crystal  space group  theory  ΔH_f [eV/atom]
YZn₄Si₂  Cmmm, #65  DFT (r2SCAN)  -0.26
Mn₂FeNi  I4̄m2, #119  DFT (r2SCAN)  -0.06
K₂Cu₂CrTe₄  C2/m, #12  r2SCAN+rVV10  -0.63
Sr₃Au₅  Cmcm, #63  DFT (r2SCAN)  -0.80